According to LDA, vacancy-compensated Sc-doped Hf0.5Zr0.5O2 in the antipolar Pbca structure, 6.25% Sc on cation sites, 1.56% V_O on O sites (clamped to the polar phase's (001) plane at -3% biaxial strain, in its own lowest orientation, one quasi-random Hf15Zr15Sc2O63 cell) (remark: not checked against measurements) has a shortest lattice parameter of the pseudocubic cell of 4.846 Å, an intermediate pseudocubic lattice parameter of 5.031 Å and a long-axis lattice parameter of the pseudocubic cell of 5.236 Å. According to PBEsol, polar orthorhombic (Pca21) Hf0.5Zr0.5O2 with La on 6.25% of the cation sites and compensating vacancies on 1.56% of the O sites (clamped to the polar phase's (001) plane at 0% biaxial strain, in its own lowest orientation, one quasi-random Hf15Zr15La2O63 cell) (remark: not checked against measurements) has a shortest lattice parameter of the pseudocubic cell of 5.060 Å, an intermediate pseudocubic lattice parameter of 5.102 Å and a long-axis lattice parameter of the pseudocubic cell of 5.271 Å. At the HSE06 level, m-HfO2 (space group P21/c) with substitutional Gd at 6.25% and Si at 3.12% of cation sites plus charge-compensating vacancies at 1.56% of O sites (stress-free, one quasi-random Hf29Gd2SiO63 cell) (remark: not checked against measurements) shows a shortest lattice parameter of the pseudocubic cell of 5.156 Å, an intermediate pseudocubic lattice parameter of 5.178 Å and a long-axis lattice parameter of the pseudocubic cell of 5.341 Å. According to r2SCAN+rVV10, polar orthorhombic HfO2 with Ti substituting for 6.25% of the cations (clamped to the polar phase's (111) plane at +2% biaxial strain, in its own lowest orientation, one quasi-random Hf30Ti2O64 cell) (remark: not checked against measurements) has a shortest lattice parameter of the pseudocubic cell of 5.036 Å, an intermediate pseudocubic lattice parameter of 5.058 Å and a long-axis lattice parameter of the pseudocubic cell of 5.285 Å. At the PBEsol level, antipolar Hf0.5Zr0.5O2 (orthorhombic, Pbca, No. 61) with cation-site occupancies of 6.25% La and 3.12% Si and a compensating O-site vacancy fraction of 1.56% (stress-free, one quasi-random Zr15Hf14La2SiO63 cell) (remark: not checked against measurements) shows a shortest lattice parameter of the pseudocubic cell of 5.034 Å, an intermediate pseudocubic lattice parameter of 5.103 Å and a long-axis lattice parameter of the pseudocubic cell of 5.237 Å. At the PBEsol level, Gd-doped tetragonal (P42/nmc) Hf0.5Zr0.5O2 with Gd on 6.25% of cation sites and compensating vacancies on 1.56% of O sites (clamped to the polar phase's (111) plane at 0% biaxial strain, in its own lowest orientation, one quasi-random Hf15Zr15Gd2O63 cell) (remark: not checked against measurements; the tetragonal cell is distorted, and is tetragonal only on average) shows a shortest lattice parameter of the pseudocubic cell of 5.098 Å, an intermediate pseudocubic lattice parameter of 5.115 Å and a long-axis lattice parameter of the pseudocubic cell of 5.150 Å. At the LDA level, In-doped tetragonal (P42/nmc) HfO2 with In on 12.5% of cation sites and compensating vacancies on 3.12% of O sites (stress-free, one quasi-random Hf28In4O62 cell) (remark: not checked against measurements; the tetragonal cell is distorted, and is tetragonal only on average) shows a shortest lattice parameter of the pseudocubic cell of 5.031 Å, an intermediate pseudocubic lattice parameter of 5.038 Å and a long-axis lattice parameter of the pseudocubic cell of 5.078 Å. At the r2SCAN level, Pca2₁ Hf0.5Zr0.5O2 with 6.25% Y on cation sites, compensated by vacancies on 1.56% of O sites (clamped to the polar phase's (001) plane at -1% biaxial strain, in its own lowest orientation, one quasi-random Hf15Zr15Y2O63 cell) (remark: not checked against measurements) shows a shortest lattice parameter of the pseudocubic cell of 5.016 Å, an intermediate pseudocubic lattice parameter of 5.139 Å and a long-axis lattice parameter of the pseudocubic cell of 5.225 Å. According to r2SCAN, polar orthorhombic (Pca21) Hf0.5Zr0.5O2 with Ga on 6.25% of the cation sites and compensating vacancies on 1.56% of the O sites (clamped to the polar phase's (111) plane at +2% biaxial strain, in its own lowest orientation, one quasi-random Hf15Zr15Ga2O63 cell) (remark: not checked against measurements) has a shortest lattice parameter of the pseudocubic cell of 5.076 Å, an intermediate pseudocubic lattice parameter of 5.097 Å and a long-axis lattice parameter of the pseudocubic cell of 5.311 Å. According to r2SCAN+rVV10, the P21/c phase of HfO2 (clamped to the polar phase's (101) plane at -3% biaxial strain, in its own lowest orientation) (remark: not checked against measurements; the monoclinic phase is strongly distorted) has a shortest lattice parameter of the pseudocubic cell of 4.868 Å, an intermediate pseudocubic lattice parameter of 5.194 Å and a long-axis lattice parameter of the pseudocubic cell of 5.463 Å. According to r2SCAN+rVV10, tetragonal (P42/nmc) Hf0.5Zr0.5O2 with La on 3.12% of the cation sites, Sc on 3.12% of the cation sites and compensating vacancies on 1.56% of the O sites (stress-free, one quasi-random Hf15Zr15LaScO63 cell) (remark: not checked against measurements; the tetragonal cell is distorted, and is tetragonal only on average) has a shortest lattice parameter of the pseudocubic cell of 5.093 Å, an intermediate pseudocubic lattice parameter of 5.096 Å and a long-axis lattice parameter of the pseudocubic cell of 5.190 Å. According to PBEsol, vacancy-compensated Co-doped ZrO2 in the antipolar Pbca structure, 6.25% Co on cation sites, 3.12% V_O on O sites (stress-free, one quasi-random Zr30Co2O62 cell) (remark: not checked against measurements) has a shortest lattice parameter of the pseudocubic cell of 5.011 Å, an intermediate pseudocubic lattice parameter of 5.088 Å and a long-axis lattice parameter of the pseudocubic cell of 5.233 Å. According to LDA, monoclinic (P21/c) ZrO2 with La on 3.12% of the cation sites, Al on 3.12% of the cation sites and compensating vacancies on 1.56% of the O sites (stress-free, one quasi-random Zr30LaAlO63 cell) (remark: not checked against measurements) has a shortest lattice parameter of the pseudocubic cell of 5.090 Å, an intermediate pseudocubic lattice parameter of 5.167 Å and a long-axis lattice parameter of the pseudocubic cell of 5.255 Å. At the r2SCAN level, ZrO2 in the antipolar Pbca structure with a cation-site Ge doping level of 18.8% (stress-free, one quasi-random Zr26Ge6O64 cell) (remark: not checked against measurements) shows a shortest lattice parameter of the pseudocubic cell of 5.024 Å, an intermediate pseudocubic lattice parameter of 5.094 Å and a long-axis lattice parameter of the pseudocubic cell of 5.185 Å. According to PBEsol, Hf0.5Zr0.5O2 in the orthorhombic Pbcn structure with 12.5% In and 12.5% Ta substitution on the cation sublattice (stress-free, one quasi-random Hf12Zr12In4Ta4O64 cell) (remark: not checked against measurements) has a shortest lattice parameter of the pseudocubic cell of 4.914 Å, an intermediate pseudocubic lattice parameter of 5.202 Å and a long-axis lattice parameter of the pseudocubic cell of 5.722 Å. According to LDA, P21/c-phase HfO2 doped with yttrium (6.25% of cations), with oxygen vacancies on 1.56% of oxygen sites for charge compensation and on another 1.56% without compensation (stress-free, one quasi-random Hf30Y2O62 cell) (remark: not checked against measurements) has a shortest lattice parameter of the pseudocubic cell of 5.064 Å, an intermediate pseudocubic lattice parameter of 5.154 Å and a long-axis lattice parameter of the pseudocubic cell of 5.224 Å. At the r2SCAN level, tetragonal HfO2:La,Ta (P42/nmc, 3.12% La and 3.12% Ta relative to all cations) (stress-free, one quasi-random Hf30LaTaO64 cell) (remark: not checked against measurements; the tetragonal cell is distorted, and is tetragonal only on average) shows a shortest lattice parameter of the pseudocubic cell of 5.089 Å, an intermediate pseudocubic lattice parameter of 5.091 Å and a long-axis lattice parameter of the pseudocubic cell of 5.218 Å. At the r2SCAN+rVV10 level, m-HfO2 (space group P21/c) with uncompensated oxygen vacancies at 1.56% of oxygen sites (clamped to the polar phase's (111) plane at +2% biaxial strain, in its own lowest orientation, Hf32O63 cell) (remark: not checked against measurements) shows a shortest lattice parameter of the pseudocubic cell of 4.929 Å, an intermediate pseudocubic lattice parameter of 5.084 Å and a long-axis lattice parameter of the pseudocubic cell of 5.301 Å. At the HSE06 level, monoclinic P21/c Hf0.5Zr0.5O2 co-doped with Sc (12.5%) and Nb (12.5%) on the cation sublattice (stress-free, one quasi-random Hf12Zr12Sc4Nb4O64 cell) (remark: not checked against measurements) shows a shortest lattice parameter of the pseudocubic cell of 5.109 Å, an intermediate pseudocubic lattice parameter of 5.157 Å and a long-axis lattice parameter of the pseudocubic cell of 5.292 Å. According to r2SCAN, Ce-substituted HfO2 (monoclinic, P21/c) with a Ce cation fraction of 6.25% (clamped to the polar phase's (001) plane at +3% biaxial strain, in its own lowest orientation, one quasi-random Hf30Ce2O64 cell) (remark: not checked against measurements) has a shortest lattice parameter of the pseudocubic cell of 5.116 Å, an intermediate pseudocubic lattice parameter of 5.210 Å and a long-axis lattice parameter of the pseudocubic cell of 5.426 Å. According to LDA, vacancy-compensated Sr-doped ZrO2 in the antipolar Pbca structure, 3.12% Sr on cation sites, 1.56% V_O on O sites (clamped to the polar phase's (001) plane at -3% biaxial strain, in its own lowest orientation, one quasi-random Zr31SrO63 cell) (remark: not checked against measurements) has a shortest lattice parameter of the pseudocubic cell of 4.871 Å, an intermediate pseudocubic lattice parameter of 5.066 Å and a long-axis lattice parameter of the pseudocubic cell of 5.271 Å. According to LDA, antipolar orthorhombic (Pbca) HfO2 with Si on 6.25% of the cation sites and uncompensated vacancies on 3.12% of the O sites (stress-free, one quasi-random Hf30Si2O62 cell) (remark: not checked against measurements) has a shortest lattice parameter of the pseudocubic cell of 4.927 Å, an intermediate pseudocubic lattice parameter of 5.001 Å and a long-axis lattice parameter of the pseudocubic cell of 5.150 Å. At the PBEsol level, Hf0.5Zr0.5O2 in the antipolar Pbca structure with a cation-site Si doping level of 6.25% (clamped to the polar phase's (111) plane at -2% biaxial strain, in its own lowest orientation, one quasi-random Hf15Zr15Si2O64 cell) (remark: not checked against measurements) shows a shortest lattice parameter of the pseudocubic cell of 4.964 Å, an intermediate pseudocubic lattice parameter of 5.024 Å and a long-axis lattice parameter of the pseudocubic cell of 5.174 Å. According to r2SCAN+rVV10, Tb-doped tetragonal (P42/nmc) HfO2 with Tb on 12.5% of cation sites and compensating vacancies on 3.12% of O sites (stress-free, one quasi-random Hf28Tb4O62 cell) (remark: not checked against measurements; the tetragonal cell is distorted, and is tetragonal only on average) has a shortest lattice parameter of the pseudocubic cell of 5.110 Å, an intermediate pseudocubic lattice parameter of 5.113 Å and a long-axis lattice parameter of the pseudocubic cell of 5.133 Å. At the PBEsol level, Ca-doped tetragonal (P42/nmc) HfO2 with Ca on 6.25% of cation sites and compensating vacancies on 3.12% of O sites (clamped to the polar phase's (001) plane at 0% biaxial strain, in its own lowest orientation, one quasi-random Hf30Ca2O62 cell) (remark: not checked against measurements; the tetragonal cell is distorted, and is tetragonal only on average) shows a shortest lattice parameter of the pseudocubic cell of 5.022 Å, an intermediate pseudocubic lattice parameter of 5.076 Å and a long-axis lattice parameter of the pseudocubic cell of 5.238 Å. At the PBEsol level, tetragonal (P42/nmc) ZrO2 with Mo on 6.25% of the cation sites and compensating vacancies on 3.12% of the cation sites (stress-free, one quasi-random Zr29Mo2O64 cell) (remark: not checked against measurements) shows a shortest lattice parameter of the pseudocubic cell of 5.070 Å, an intermediate pseudocubic lattice parameter of 5.088 Å and a long-axis lattice parameter of the pseudocubic cell of 5.194 Å. According to r2SCAN+rVV10, vacancy-compensated Ca-doped ZrO2 (monoclinic, P21/c) with 6.25% Ca on cation sites and 3.12% vacancies on O sites (clamped to the polar phase's (001) plane at -2% biaxial strain, in its own lowest orientation, one quasi-random Zr30Ca2O62 cell) (remark: not checked against measurements; the monoclinic phase is strongly distorted) has a shortest lattice parameter of the pseudocubic cell of 4.989 Å, an intermediate pseudocubic lattice parameter of 5.116 Å and a long-axis lattice parameter of the pseudocubic cell of 5.431 Å. According to LDA, HfO2 in the orthorhombic Pbcn structure with 3.12% Mg on the cation sublattice and 1.56% charge-compensating vacancies on the O sublattice (stress-free, one quasi-random Hf31MgO63 cell) (remark: not checked against measurements) has a shortest lattice parameter of the pseudocubic cell of 4.902 Å, an intermediate pseudocubic lattice parameter of 5.137 Å and a long-axis lattice parameter of the pseudocubic cell of 5.596 Å. At the PBEsol level, Yb-doped tetragonal (P42/nmc) ZrO2 with Yb on 6.25% of cation sites and compensating vacancies on 1.56% of O sites (stress-free, one quasi-random Zr30Yb2O63 cell) (remark: not checked against measurements) shows a shortest lattice parameter of the pseudocubic cell of 5.080 Å, an intermediate pseudocubic lattice parameter of 5.085 Å and a long-axis lattice parameter of the pseudocubic cell of 5.157 Å. According to r2SCAN+rVV10, vacancy-compensated Sr-doped Hf0.5Zr0.5O2 (monoclinic, P21/c) with 3.12% Sr on cation sites and 1.56% vacancies on O sites (clamped to the polar phase's (001) plane at +2% biaxial strain, in its own lowest orientation, one quasi-random Zr16Hf15SrO63 cell) (remark: not checked against measurements) has a shortest lattice parameter of the pseudocubic cell of 5.147 Å, an intermediate pseudocubic lattice parameter of 5.150 Å and a long-axis lattice parameter of the pseudocubic cell of 5.367 Å. According to r2SCAN+rVV10, antipolar orthorhombic Pbca ZrO2 (clamped to the polar phase's (111) plane at +3% biaxial strain, in its own lowest orientation) (remark: not checked against measurements) has a shortest lattice parameter of the pseudocubic cell of 5.109 Å, an intermediate pseudocubic lattice parameter of 5.140 Å and a long-axis lattice parameter of the pseudocubic cell of 5.327 Å. At the r2SCAN level, Ba-doped tetragonal (P42/nmc) ZrO2 with Ba on 6.25% of cation sites and compensating vacancies on 3.12% of O sites (clamped to the polar phase's (001) plane at -2% biaxial strain, in its own lowest orientation, one quasi-random Zr30Ba2O62 cell) (remark: not checked against measurements; the tetragonal cell is distorted, and is tetragonal only on average) shows a shortest lattice parameter of the pseudocubic cell of 4.971 Å, an intermediate pseudocubic lattice parameter of 5.224 Å and a long-axis lattice parameter of the pseudocubic cell of 5.307 Å.